[r²SCAN] amorphous InGaZnO4 of low density (4.75 g/cm³), O atom (bonded to 3 In and 1 Zn; 3.09 Å from the defect) at an O vacancy holding two H (charge 0; as two H on metals; the missing O was bonded to 1 In, 1 Ga and 1 Zn; nearest metals Ga at 2.0 Å, Zn at 2.2 Å, In at 2.2 Å, Ga at 3.0 Å and Zn at 3.7 Å) (remark: such values missed their lab check; a learned potential made the glass): ¹⁷O QCC (C_Q) = 2.47 MHz, asymmetry parameter η of the electric field gradient tensor = 0.45